Simulation summary

amorphous Si3N4 surface with 4.3 F/nm² and 4.3 NH/nm², etch step (*N)SiF3 + HF(g) + HF(g) → *NH + HF(g) + SiF4(g) (HF breaking the last Si-N back bond, with a second HF as the proton's relay; once the site has reacted with 2 HF), at the Si that starts bonded to F at 1.57, F at 1.57, F at 1.58 and N at 1.68 Å, whose 1.68 Å bond breaks, 1.16 nm² cell / r2SCAN+rVV10 (remark: one patch of a glass that a learned potential made; one site of one small amorphous model; the reference surface relaxed to a lower form; the surface is metastable, as it has a lower form) / E_HOMO (slab, before reaction, vs. vacuum) -6.39 eV / vacuum-aligned LUMO level of the starting slab -2.17 eV
(2×1)-reconstructed Si(100) carrying one H on every dimer atom and 1.7 adsorbed HCl/nm², 1.18 nm² cell / HSE06//r2SCAN+rVV10 (remark: a rebuilt layer, which a real surface needn't reach; r2SCAN+rVV10 missed its lab check on level shifts) / valence band edge of the slab, referenced to the vacuum level -5.87 eV / E_LUMO − E_vac of the slab -3.95 eV
amorphous SiO2 with 4.1 OH/nm², inhibitor layer of 1-hexene (bound by BuCHCH2 + H* → C6H13*), 1.45 nm² cell, 0.7 molecules per nm² / r2SCAN+rVV10 (remark: one patch of a glass that a learned potential made; the slab has a lower form; this layer may not form) / energy of the highest occupied electronic state of the slab with respect to the vacuum level -7.58 eV / E_CBM − E_vac of the slab -1.90 eV
amorphous HfO2 with 6.7 OH/nm², full inhibitor layer of trimethoxy(propyl)silane (bound by Si(nPr)(OMe)3 + H* → SiC5H13O2* + CH4O), 1.19 nm² cell, 2.5 molecules per nm² / r2SCAN+rVV10 (remark: one patch of a glass that a learned potential made) / energy of the highest occupied electronic state of the slab with respect to the vacuum level -5.12 eV / E_CBM − E_vac of the slab -0.83 eV